Calculated properties

A vanadium-on-lanthanum substitution in hexagonal La2O3 (spin state with total moment 0 μB for defect charge +2 and 1 μB for defect charge +1) was studied in DD-r2SCAN (remark: from an extrapolated curve; such barriers missed their lab check, and real ones can be far lower), where its classical electron capture barrier at charge +2 from the configuration coordinate diagram equals 0.61 eV.

Within DD-RSH-CAM, a lead-on-lithium substitution in ferroelectric LiTaO3 (remark: spin-orbit coupling matters here, and is left out) is found to have a (3+/1+) level relative to the valence band maximum of 3.37 eV and a (3+/1+) level's depth below the conduction band minimum of 3.17 eV.

TiO2 (I41/amd, #141) (anatase, tension in the [110] direction, remaining stresses allowed to relax) was studied in DFT-r2SCAN (remark: past the first instability in r2SCAN), where its minimum acoustic wave modulus ρv_min² (7.5% strain in tension) equals -245.0 GPa, its minimum acoustic wave modulus ρv_min² (10% strain in tension) equals 49.9 GPa, its minimum acoustic wave modulus ρv_min² (15% strain in tension) equals 34.1 GPa, its minimum acoustic wave modulus ρv_min² (22.5% strain in tension) equals -10.5 GPa and its minimum acoustic wave modulus ρv_min² (35% strain in tension) equals -102.5 GPa.

Within DFT-r2SCAN, interstitial Cl in amorphous In-Ga oxide (In:Ga = 1:1) (charge -1, as a chloride ion, with Cl bonded to In at 2.43 Å, In at 2.95 Å) (remark: a learned potential made the glass) is found to have a maximum harmonic wavenumber ν̃_max of the defect atoms, host held fixed of 312 cm^-1 and a Bader charge on that Cl atom of -0.68 e.

NH2 adsorbed on Al/Cu-terminated η2-CuAl(001) (axes b < c < a) was studied in RPBE//rev-vdW-DF2 (remark: the same calculation in rev-vdW-DF2 missed its lab check), where its energy of formation from NH3(g) and H2(g) equals -0.86 eV.

Within DFT-r2SCAN, Zr on Al's site next to interstitial H in wurtzite AlN (P63mc) (charge -1, Cs symmetry, local vibrational mode: the highest of 3, mainly a stretch of Zr-H) is found to have a harmonic frequency shift on replacing the defect's hydrogen with deuterium of -539.6 cm^-1 and a harmonic H/D frequency ratio with the defect's H replaced by D of 1.404.

Within r2SCAN+rVV10, a lone Ti adatom on H/Si(111) with every first-layer Si atom bearing one H (any adsorbate–surface reaction included) (remark: this method missed its lab check; it reacts with the surface, and a lower structure may well be missing) is found to have a −E_ads, relative to the free atom (positive for stable adsorption) of 2.92 eV.

Within ωB97X-D3(BJ), the silyl-transfer reaction VOCl3 + SiH2Cl2 → VO(SiHCl2)Cl2 + HCl in the gas phase is found to have a reacting V-Cl bond length in reactant 1 of 2.12 Å, a V–Cl Mayer bond order in the first reactant (reacting bond) of 1.12, a Hirshfeld atomic charge on vanadium in reactant 1 of 0.45 e, a length of the reacting H–Si bond in the second reactant of 1.47 Å and a H–Si Mayer bond order in the second reactant (reacting bond) of 0.94.

Co on a Ru site at the Σ7 (321)[-111] symmetric tilt grain boundary of CsCl-structured RuAl (solute on the Ru site 2.2 Å away from the interface plane, boundary area of 1.00 nm² per solute atom) was studied in DFT-r2SCAN (remark: not checked against measurements), where its segregation energy relative to a substitutional site in bulk RuAl (negative = favorable segregation) equals -0.10 eV.

A vacancy on the silicon sublattice in ZrSiO4 (I41/amd, #141) (M_tot = 0 μ_B at q = -2, M_tot = 1 μ_B at q = -3, metastable state at q = -3) was studied in DD-r2SCAN (remark: one charge is never the lowest (negative U)), where its total mass-weighted distortion ΔQ (-2/-3) equals 2.38 amu^½ Å and its ΔR_max between charge states -2 and -3 equals 0.16 Å.

Iron in an interstitial position in alpha-Al2O3 (R-3c, #167) (uncharged, 2 unpaired electrons per defect, mean over crystal directions) was studied in r2SCAN + T-matrix and Boltzmann transport (remark: this method missed its lab check; leaves out scattering by the defect's spin or reorientation; may not be converged in the phonon mesh), where its lattice contribution to the thermal conductivity at 300 K with 1 × 10¹⁷ defects per cm³ equals 39.5 W/(m K), its lattice component of the thermal conductivity at 300 K with 1 × 10¹⁸ defects per cm³ equals 39.2 W/(m K), its phonon contribution to the thermal conductivity at 300 K with 1 × 10¹⁹ defects per cm³ equals 36.7 W/(m K), its κ_ph (T = 300 K, N_def = 1 × 10²⁰ cm⁻³) equals 26.0 W/(m K) and its lattice thermal conductivity at 300 K for a defect concentration of 1 × 10²¹ cm⁻³ equals 11.3 W/(m K).

An aluminum-on-boron substitution neighboring a beryllium-on-boron substitution in h-BN (P63/mmc, #194) (defect charge 0, spin quantum number S = 1/2, quasi-C1 symmetry, lattice fixed at experiment) was studied in DD-PBE0 on HSE06 geometries, where its net spin magnetization summed over all Al sites equals 0.01 electrons, its net spin magnetization summed over all B sites equals 0.01 electrons, its net spin magnetization summed over all Be sites equals 0.01 electrons and its net spin magnetization summed over all N sites equals 0.97 electrons.

polar o-ZrO2 co-doped on the cation sublattice with Ge (3.12%) and Ce (3.12%) (zero stress, one Zr30GeCeO64 special quasirandom structure (SQS)) was studied in r2SCAN+rVV10, where its effective number of nearest neighbors of Ge equals 5.7, its average length of bonds to Ge equals 1.934 Å, its effective number of nearest neighbors of Zr equals 6.6, its average length of bonds to Zr equals 2.143 Å, its effective number of nearest neighbors of Ce equals 6.7 and its average length of bonds to Ce equals 2.262 Å.

Within DD-PBE0 on HSE06 geometries, a fluorine-on-oxygen substitution neighboring a nitrogen-on-oxygen substitution in zircon-type HfSiO4 (charge -1, spin 1/2, about Cs symmetry, nucleus: Si with 4 O at 1.64 to 1.68 Å and 1 Si at 2.64 Å, 2.64 Å from the atom with the most spin) (remark: this charge is never the stable one) is found to have a net unpaired spin inside the atomic Voronoi polyhedron of 0.139 electrons.

An O atom (bonded to 1 In, 1 Ga and 2 Zn; 2.55 Å from the defect) at an O vacancy (charge +2; the missing O was bonded to 2 Ga and 2 Zn; nearest metals Ga at 2.1 Å, Zn at 2.2 Å, Zn at 2.3 Å, Ga at 2.4 Å and In at 3.4 Å) in a-InGaZnO4 cooled at a rate of 3 × 10¹² K/s was studied in LAK on r2SCAN geometries (remark: such values missed their lab check; a learned potential made the glass), where its NQCC C_Q for ¹⁷O equals -3.45 MHz.

a Ga vacancy near the interface of pseudomorphic Al0.25Ga0.75N on GaN(0001) (1.0 Å into the GaN from interface 1, the Ga face, (0001), of GaN against Al0.25Ga0.75N, at a site bonded to 4 N) was studied in DFT-HSE06 (remark: one site in one model; a metastable level; the defect moves or rebonds away from this site; this method missed its lab check), where its defect transition level (+3/+2) above E_V of GaN equals 0.93 eV, its (+3/+2) charge transition level below the CBM of GaN equals 2.28 eV, its defect transition level (+3/+2) above E_V of Al0.25Ga0.75N equals 1.15 eV and its (+3/+2) charge transition level below the CBM of Al0.25Ga0.75N equals 2.56 eV.

the reaction Ti(N(CH3)2)3Cp(g) + 2 SiH4(g) → TiSi2(s) + C2H4(g) + 3 HCN(g) + 6 CH4(g) was studied in ωB97M(2) with measured sublimation enthalpies and rev-vdW-DF2's formation energy of the solid (remark: the same calculation in ωB97M-V missed its lab check), where its change in enthalpy on reaction, ΔH, at 298 K equals -0.71 eV.

Within CCSD(T)//ωB97X-D3(BJ), dissociative electron ionisation of isolated Rh(SiH3)(CO)3 (products: Rh(SiH3)(CO)2, CO⁺, 2 e⁻) (remark: not checked against measurements) is found to have a 0 K thermochemical threshold energy of 15.28 eV.

A sulfur-on-oxygen substitution neighboring a zinc-on-gallium substitution in monoclinic Ga2O3 (q = +3, 6-coordinate Ga and 4-coordinate O sites, point group C1 (approximately Cs)) was studied in RPBE at r2SCAN's lattice, where its average distance between the defect S atom and 2 neighboring O atoms equals 1.597 Å.

An O atom (bonded to 2 In and 2 Zn; 3.69 Å from the defect) at an O vacancy (charge 0; the missing O was bonded to 4 Zn; nearest metals Zn at 1.7 Å, Zn at 1.7 Å, Zn at 1.8 Å, Zn at 2.4 Å and Zn at 3.2 Å) in amorphous In-Zn oxide (In:Zn = 1:5) was studied in DFT-r2SCAN (remark: such values missed their lab check; a learned potential made the glass), where its NQCC C_Q for ¹⁷O equals 2.71 MHz and its electric field gradient asymmetry parameter equals 0.15.

Within RPBE ΔSCF on r2SCAN+rVV10 geometries, a Cl atom (in Cl4Mo; bonded to Mo, and to 3 Nb of the surface; one of 4 alike) of the adsorbed product of the step MoCl5 → MoCl4* + Cl* on adsorbate-free Nb (110) facet (adsorbate coverage of 0.81 per nm²) (remark: not checked against measurements; the product may have lower forms) is found to have a Cl 2p3/2 binding energy shift relative to Cl bonded to H in gas-phase HCl (work function of the adsorbate-free surface added) of -3.03 eV.

Within r2SCAN+rVV10, monoclinic (P21/c) ZrO2 with Y on 6.25% of the cation sites and Mo on 3.12% of the cation sites (stress-free, one quasi-random Zr29Y2MoO64 cell) is found to have a ρ of 5.812 g cm⁻³ and an effective polar optical phonon frequency of 341 cm^-1.

Mo45Si30O25 in amorphous form (formed by rapid cooling of the melt) was studied in DFT-PBEsol (remark: its elements have begun to separate, so it may depend on the cell's size; a learned potential made the glass), where its DOS at E_F equals 0.46 states/(eV atom).

Within PBEsol ΔSCF on r2SCAN+rVV10 geometries, a surface Hf atom (bonded to 6 O, and to N of the adsorbate; 1.1 Å below the adsorbate-free surface's top heavy atom) beside intact adsorbed NH3 on hydroxylated m-HfO2(001) at a bridging OH coverage of 7.6 nm⁻² (adsorbate coverage of 0.95 per nm²) (remark: its lab check passed, but had no case like this; its calibration, in a metal, may not carry over; less sure for a transition metal in a compound) is found to have an E_B(Hf 4f7/2) (adsorbate-free surface E_vac = 0, calibrated to one experimental line) of 20.99 eV.